Calculated properties

When a surface Ni atom (bonded to 5 Si, and to F of the adsorbate; 0.3 Å above the adsorbate-free surface's top heavy atom) beside intact adsorbed TaF5 on bare Pnma-NiSi(010) (shortest cell edge along b) (coverage 0.89 × 10¹⁴ cm⁻²) is calculated with RPBE ΔSCF on r²SCAN+rVV10 geometries (remark: its lab check passed, but had no case like this; the thin slab distorts; the surface is metastable, as it has a lower form; partly dissociated, with a bond stretched by over 18%; at best metastable, as a reacted form is lower), the binding energy offset of the nickel 2p3/2 photoemission peak from the substrate's own peak is -0.99 eV.
We ran RPBE ΔSCF on r²SCAN+rVV10 geometries on a Ni atom (bonded to 4 C, and to 3 Cu of the surface) of intact adsorbed Ni(CO)4 on clean Cu(111) surface (coverage 1.14 × 10¹⁴ cm⁻²) (remark: not checked against measurements; less sure for a transition metal in a compound) and found that its E_B(Ni 2p3/2) + Φ(adsorbate-free surface) − E_B(Ni 2p3/2 of Ni bonded to 4 C in gas-phase Ni(CO)4) is -2.79 eV.
We ran RPBE ΔSCF on r²SCAN+rVV10 geometries on a Ni atom (bonded to 4 C, and to 2 Al and 2 Ru of the surface) of intact adsorbed NiCp2 on bare RuAl(110) surface (coverage 1.00 × 10¹⁴ cm⁻²) (remark: not checked against measurements; partly dissociated, with a bond stretched by over 18%; less sure for a transition metal in a compound) and found that its E_B(Ni 2p3/2) + Φ(adsorbate-free surface) − E_B(Ni 2p3/2 of Ni bonded to 4 C in gas-phase Ni(CO)4) is -4.57 eV.